Calculated properties

When an O atom (bonded to 1 In and 2 Ga; to 1 In, 2 Ga and 1 Zn without the defect; 3.97 Å from the defect) at an O vacancy holding one H (charge +1; as H on metal; the missing O was bonded to 2 In and 2 Zn; nearest metals In at 2.0 Å, Zn at 2.2 Å, In at 2.2 Å, Zn at 2.3 Å and Ga at 3.4 Å) in reduced-density amorphous InGaZnO4 (ρ = 5.24 g cm⁻³) is calculated with HSE06 on r2SCAN geometries (remark: such values missed their lab check; a learned potential made the glass; the sign means little, as η is near 1), the quadrupole coupling C_Q of ¹⁷O is 4.62 MHz.